Compound, Symmetry, Functional, Result
C12H11NO2S2, P-1, r²SCAN+rVV10, "electrons per atom (filled shells, N 2p) 3.6; band centre from the valence band top (filled shells, N 2p) -3.75 eV; electrons per atom (filled shells, S 3p) 3.7; band centre from the valence band top (filled shells, S 3p) -3.67 eV"
Mn6BP, C2, r2SCAN meta-GGA, "electrons per atom (filled shells, Mn 3d) 5.7; band centre from the Fermi level (filled shells, Mn 3d) -2.86 eV; electrons per atom (filled shells, B 2p) 3.0; band centre from the Fermi level (filled shells, B 2p) -3.77 eV; electrons per atom (filled shells, P 3p) 3.9; band centre from the Fermi level (filled shells, P 3p) -5.58 eV"
LaCoH6, R-3m, r2SCAN meta-GGA, "electrons per atom (filled shells, La 5d) 1.8; band centre from the valence band top (filled shells, La 5d) -2.73 eV; electrons per atom (filled shells, La 4f) 0.2; band centre from the valence band top (filled shells, La 4f) -1.41 eV; electrons per atom (filled shells, Co 3d) 7.9; band centre from the valence band top (filled shells, Co 3d) -0.81 eV"
Mg4Mn5Te3O18, C2/c, r²SCAN+U, "electrons per atom (filled shells, O 2p) 5.2; band centre from the valence band top (filled shells, O 2p) -3.85 eV"
Sc6Se5S, C2/m, r2SCAN meta-GGA, "electrons per atom (filled shells, Sc 3d) 2.0; band centre from the Fermi level (filled shells, Sc 3d) -3.13 eV; electrons per atom (filled shells, Se 4p) 4.8; band centre from the Fermi level (filled shells, Se 4p) -4.90 eV; electrons per atom (filled shells, S 3p) 4.5; band centre from the Fermi level (filled shells, S 3p) -6.04 eV"
K3Tl4I8 (potassium thallium iodide), C2/m, r²SCAN+rVV10, "electrons per atom (filled shells, K 3p) 6.0; band centre from the Fermi level (filled shells, K 3p) -13.33 eV; electrons per atom (filled shells, Tl 6s) 1.9; band centre from the Fermi level (filled shells, Tl 6s) -4.32 eV; electrons per atom (filled shells, Tl 6p) 1.0; electrons per atom (filled shells, I 5p) 5.4"
Ca-Au-Zn compound Ca2AuZn3, Fmmm, r2SCAN meta-GGA, "electrons per atom (filled shells, Au 5d) 9.8; band centre from the Fermi level (filled shells, Au 5d) -4.74 eV; electrons per atom (filled shells, Zn 3d) 10; band centre from the Fermi level (filled shells, Zn 3d) -7.42 eV"
CsFeInH6 (cesium iron indium hydride), P312, r2SCAN meta-GGA, "electrons per atom (filled shells, In 5p) 1.7; band centre from the valence band top (filled shells, In 5p) -3.92 eV; electrons per atom (filled shells, H 1s) 1.2; band centre from the valence band top (filled shells, H 1s) -3.73 eV"
K2Au2Se3 (potassium gold selenide), C2/c, r²SCAN+rVV10, "electrons per atom (filled shells, K 3p) 6.0; band centre from the valence band top (filled shells, K 3p) -13.60 eV; electrons per atom (filled shells, Au 5d) 9.6; band centre from the valence band top (filled shells, Au 5d) -3.20 eV; electrons per atom (filled shells, Se 4p) 4.6; band centre from the valence band top (filled shells, Se 4p) -2.28 eV"
BaIr2GaSi (barium iridium gallium silicide), P4/nmm, r2SCAN meta-GGA, "electrons per atom (filled shells, Ga 4p) 2.0; band centre from the Fermi level (filled shells, Ga 4p) -3.97 eV; electrons per atom (filled shells, Si 3p) 2.9; band centre from the Fermi level (filled shells, Si 3p) -4.07 eV"
Mn3Pd12Ge (manganese palladium germanide), P4/mmm, r2SCAN meta-GGA, "electrons per atom (filled shells, Ge 4p) 2.5; band centre from the Fermi level (filled shells, Ge 4p) -4.38 eV"
GaTa2F11, Ibam, r2SCAN meta-GGA, "electrons per atom (filled shells, Ga 4s) 1.9; band centre from the valence band top (filled shells, Ga 4s) -0.67 eV; electrons per atom (filled shells, Ga 4p) 0.3; band centre from the valence band top (filled shells, Ga 4p) -4.77 eV; electrons per atom (filled shells, Ta 5d) 2.0; band centre from the valence band top (filled shells, Ta 5d) -5.77 eV"
EuCoOS, P63mc, r2SCAN meta-GGA, "electrons per atom (filled shells, O 2p) 4.9; band centre from the Fermi level (filled shells, O 2p) -4.72 eV; electrons per atom (filled shells, S 3p) 4.8; band centre from the Fermi level (filled shells, S 3p) -4.53 eV"
Eu-Zn compound EuZn2, Imma, r2SCAN meta-GGA, "electrons per atom (filled shells, Eu 5d) 2.3; band centre from the Fermi level (filled shells, Eu 5d) -2.22 eV; electrons per atom (filled shells, Eu 4f) 6.8; band centre from the Fermi level (filled shells, Eu 4f) -0.46 eV; electrons per atom (filled shells, Zn 3d) 10; band centre from the Fermi level (filled shells, Zn 3d) -7.33 eV"
KCu2TcBr8 (potassium copper technetium bromide), P-1, r²SCAN+U+rVV10, "electrons per atom (filled shells, K 3p) 6.0; band centre from the valence band top (filled shells, K 3p) -12.74 eV; electrons per atom (filled shells, Cu 3d) 9.7; band centre from the valence band top (filled shells, Cu 3d) -2.53 eV; electrons per atom (filled shells, Tc 4d) 5.3; band centre from the valence band top (filled shells, Tc 4d) -2.94 eV"
Cr-Mn-Ru-Ga compound CrMnRu4Ga2, P4/mmm, r2SCAN meta-GGA, "electrons per atom (filled shells, Ga 4s) 1.1; band centre from the Fermi level (filled shells, Ga 4s) -6.97 eV; electrons per atom (filled shells, Ga 4p) 2.3; band centre from the Fermi level (filled shells, Ga 4p) -3.46 eV"
Ba4WN4I2, P21, r²SCAN+rVV10, "electrons per atom (filled shells, I 5p) 5.7; band centre from the valence band top (filled shells, I 5p) -2.69 eV"
BaSrCu3CmO7, Pmm2, r²SCAN+U, "electrons per atom (filled shells, Cm 5f) 7.0; band centre from the Fermi level (filled shells, Cm 5f) -1.60 eV; electrons per atom (filled shells, O 2p) 5.1; band centre from the Fermi level (filled shells, O 2p) -2.73 eV"
Ti(HAsO4)2·H2O, P21/c, r²SCAN+rVV10, "electrons per atom (filled shells, As 4p) 1.2; band centre from the valence band top (filled shells, As 4p) -4.57 eV; electrons per atom (filled shells, O 2p) 4.9; band centre from the valence band top (filled shells, O 2p) -2.34 eV"
W2Mn21C6 (tungsten manganese carbide), Fm-3m, r2SCAN meta-GGA, "electrons per atom (filled shells, W 5d) 5.1; band centre from the Fermi level (filled shells, W 5d) -2.85 eV; electrons per atom (filled shells, Mn 3d) 5.7; band centre from the Fermi level (filled shells, Mn 3d) -2.70 eV; electrons per atom (filled shells, C 2p) 3.5; band centre from the Fermi level (filled shells, C 2p) -5.28 eV"
Pd7SnTe2, I4/mmm, r2SCAN meta-GGA, "electrons per atom (filled shells, Te 5s) 1.7; band centre from the Fermi level (filled shells, Te 5s) -12.92 eV; electrons per atom (filled shells, Te 5p) 4.1; band centre from the Fermi level (filled shells, Te 5p) -4.89 eV"
Sr-Pt-Au compound SrPt6Au6, Immm, r2SCAN meta-GGA, "electrons per atom (filled shells, Pt 5d) 9.1; band centre from the Fermi level (filled shells, Pt 5d) -2.94 eV; electrons per atom (filled shells, Au 5d) 9.7; band centre from the Fermi level (filled shells, Au 5d) -4.04 eV"
Ca2CoCu3Ge4 (calcium cobalt copper germanide), P-4m2, r2SCAN meta-GGA, "electrons per atom (filled shells, Co 3d) 7.8; band centre from the Fermi level (filled shells, Co 3d) -2.46 eV; electrons per atom (filled shells, Cu 3d) 9.7; band centre from the Fermi level (filled shells, Cu 3d) -3.58 eV; electrons per atom (filled shells, Ge 4s) 1.6; band centre from the Fermi level (filled shells, Ge 4s) -8.73 eV"
Sr2NiGe3 (strontium nickel germanide), Pmm2, r2SCAN meta-GGA, "electrons per atom (filled shells, Ni 3d) 9.0; band centre from the Fermi level (filled shells, Ni 3d) -1.65 eV; electrons per atom (filled shells, Ge 4s) 1.5; band centre from the Fermi level (filled shells, Ge 4s) -8.68 eV; electrons per atom (filled shells, Ge 4p) 3.3; band centre from the Fermi level (filled shells, Ge 4p) -2.69 eV"
Sr2PtO4 (strontium platinum oxide), Pbam, r2SCAN meta-GGA, "electrons per atom (filled shells, Pt 5d) 7.7; band centre from the valence band top (filled shells, Pt 5d) -3.72 eV; electrons per atom (filled shells, O 2p) 5.1; band centre from the valence band top (filled shells, O 2p) -3.08 eV"
Ac2MgH8, Imm2, r2SCAN meta-GGA, "electrons per atom (filled shells, Ac 6d) 2.0; band centre from the valence band top (filled shells, Ac 6d) -2.54 eV; electrons per atom (filled shells, Ac 5f) 0.5; band centre from the valence band top (filled shells, Ac 5f) -1.60 eV; electrons per atom (filled shells, H 1s) 1.2; band centre from the valence band top (filled shells, H 1s) -2.22 eV"
TiTaRhPt, I-4m2, r2SCAN meta-GGA, "electrons per atom (filled shells, Pt 5d) 8.8; band centre from the Fermi level (filled shells, Pt 5d) -4.47 eV"
ThTl4Po4, C2/m, r²SCAN+rVV10, "electrons per atom (filled shells, Th 6d) 2.3; band centre from the valence band top (filled shells, Th 6d) -2.31 eV; electrons per atom (filled shells, Th 5f) 0.6; band centre from the valence band top (filled shells, Th 5f) -0.91 eV; electrons per atom (filled shells, Tl 6s) 1.8; band centre from the valence band top (filled shells, Tl 6s) -5.18 eV"
C12H23BrO3, P-1, r²SCAN+rVV10, "electrons per atom (filled shells, C 2p) 2.9; band centre from the valence band top (filled shells, C 2p) -4.36 eV; electrons per atom (filled shells, H 1s) 0.7; band centre from the valence band top (filled shells, H 1s) -4.60 eV; electrons per atom (filled shells, O 2p) 4.7; band centre from the valence band top (filled shells, O 2p) -3.27 eV"
CuCo3(PO4)4, Pm, r²SCAN+U, "electrons per atom (filled shells, Cu 3d) 9.1; band centre from the valence band top (filled shells, Cu 3d) -3.76 eV; electrons per atom (filled shells, Co 3d) 6.8; band centre from the valence band top (filled shells, Co 3d) -4.26 eV; electrons per atom (filled shells, P 3p) 1.0; band centre from the valence band top (filled shells, P 3p) -5.22 eV"
LiBiO2 (lithium bismuth oxide), Ibam, r²SCAN+rVV10, "electrons per atom (filled shells, Bi 6s) 1.6; band centre from the valence band top (filled shells, Bi 6s) -8.13 eV; electrons per atom (filled shells, Bi 6p) 1.5; band centre from the valence band top (filled shells, Bi 6p) -3.04 eV; electrons per atom (filled shells, O 2p) 5.1; band centre from the valence band top (filled shells, O 2p) -1.93 eV"
Sr-La-Ag compound SrLa2Ag2, P4/mbm, r2SCAN meta-GGA, "electrons per atom (filled shells, La 5d) 2.4; band centre from the Fermi level (filled shells, La 5d) -1.28 eV; electrons per atom (filled shells, La 4f) 0.1; band centre from the Fermi level (filled shells, La 4f) -1.39 eV; electrons per atom (filled shells, Ag 4d) 9.7; band centre from the Fermi level (filled shells, Ag 4d) -5.11 eV"